We ran DFT-PBE on ordered KMnP0.5As0.5 in No. 99 and found that its density of states within about 0.2 eV of the Fermi energy is 0.347 states/eV per atom and its largest local spin magnetic moment μ_spin is 3.293 Bohr magnetons.
When MnP-type PdGe in Pnma (-0.75% uniaxial strain along [001]) is calculated with DFT-PBE (remark: doubtful: the k-mesh, or the interpolation on it, may be too coarse), the density of states within about 0.2 eV of the Fermi energy is 0.252 states/eV per atom.
We ran PW91 on Li2TaNbS6 in R-3 and found that its density of states within about 0.2 eV of the Fermi energy is 0.047 states/eV per atom.
We ran PW91 on InLiO in No. 123 (under an applied pressure of 5 GPa) and found that its density of states within about 0.2 eV of the Fermi energy is 0.148 states/eV per atom.